Computed values

[HSE] Al-doped wurtzite Ga0.75Sc0.25N with Al on 16.7% of cation sites, fully relaxed, single Ga28Sc12Al8N48 SQS (remark: the same calculation in r2SCAN+rVV10 missed its lab check): ε∞ perpendicular to c = 5.14, ion-clamped dielectric constant parallel to c = 5.29
[r²SCAN+rVV10] clean (100) surface of MgO following HCl adsorption to a coverage of 2.8 molecules/nm², lateral cell area of 1.41 nm² (remark: a rebuilt layer, which a real surface needn't reach): no. of broken back bonds (whole cell) = 5
[r²SCAN] CoSi in P2_13, cubic, free-standing 2.41 nm thick (100) film, 44-atomic-layer slab, Co/Si termination on both sides, each cut 0.87 Å above the adjacent Co/Si layer (remark: not checked against measurements; magnetic here, unlike the bulk, perhaps spuriously): energy per atom relative to the bulk crystal at 0 K = 0.111 eV atom⁻¹, excess energy per unit nominal surface area at 0 K = 2.04 J m⁻²
[PBEsol + harmonic transition-state theory on rescaled r²SCAN geometries and vibrations] TaC in Fm-3m, cubic, interstitial fluorine diffusion, at rest F takes a site of C and pushes that atom out, under 1 bar each of HF and H2, as if the solution stayed dilute and no compound formed (remark: not checked against measurements; one saddle of the network is mostly a move of host atoms, with an assumed prefactor): base-10 logarithm of the permeability in atoms per meter per second at 100 °C = -76.3, base-10 logarithm of the permeability in atoms per meter per second at 400 °C = -34.5, base-10 logarithm of the permeability in atoms per meter per second at 800 °C = -15.1
[HSE06 on r²SCAN geometries] Ga-Zn-O in the amorphous phase (Ga:Zn at. ratio 2:1), O atom (bonded to 2 Ga and 1 Zn; 2.67 Å from the defect) at interstitial H (charge -1; as a hydroxyl; nearest metals Ga at 2.5 Å, Ga at 2.5 Å, Zn at 2.6 Å, Zn at 2.7 Å and Ga at 3.1 Å) (remark: such values missed their lab check; a learned potential made the glass; metals trap two of the electrons, and in HSE06 such forms are almost never as stable as charge +1; includes a lasting rearrangement of the glass): NQCC C_Q for ¹⁷O = 5.48 MHz
[r²SCAN+rVV10] amorphous SiO2 surface with OH at an areal density of 4.1 nm⁻², surface Si atom (bonded to 3 O, and to Si of the adsorbate; 1.5 Å below the adsorbate-free surface's top heavy atom) beside reacted SiF2 (inserted into a surface Si-O bond), adsorbate coverage of 0.69 per nm² (remark: one small patch, and a learned potential made the glass; the surface is metastable, as it has a lower form; other products may be lower): distance from Si to its nearest bonded O neighbour = 1.62 angstrom, longest Si–O bond length = 1.64 angstrom, distance from Si to the bonded Si atom of the adsorbate = 2.32 angstrom
[r²SCAN+rVV10] hydroxylated monoclinic HfO2(-111), with 2.3 terminal OH and 2.3 bridging OH per nm², band of the Hf-O stretch of OH bonded to Hf (mixed with the torsion of OH bonded to Hf; 2 modes per cell) at the reacting site before the step O-H* + HfI4 → O-HfI3* + HI, 1.3 nm² cell (remark: such values missed their lab check in r2SCAN+rVV10; less sure, as it couples to atoms that were held): intensity-weighted mean harmonic frequency = 538 1/cm, harmonic wavenumber after deuteration (H → D) = 537 1/cm
[ωB97X-D3(BJ)] gaseous AlCl3(C2H4)⁻, doublet, anion of: trichloro(ethylene)aluminium: Al–Cl interatomic distance (central atom to ligand) = 2.177 angstrom, shortest center-to-ligand Al-C distance = 1.994 angstrom, longest center-to-ligand Al–C distance = 2.838 angstrom, smallest C2H4-Al-Cl angle = 101 degrees, largest C2H4-Al-Cl angle = 127 degrees, narrowest Cl–Al–Cl angle = 108 degrees